Calculated properties

We ran RPBE on Cu self-diffusion along the Σ7 (321)[-111] symmetric tilt grain boundary in fcc Cu (remark: the same calculation in r2SCAN missed its lab check) and found that its migration barrier of the Cu vacancy (along [-111]) is 0.48 eV, its migration barrier of the Cu vacancy (along [1-45]) is 0.48 eV, its migration barrier of the Cu self-interstitial (along [-111]) is 0.66 eV and its migration barrier of the Cu self-interstitial (along [1-45]) is 0.74 eV.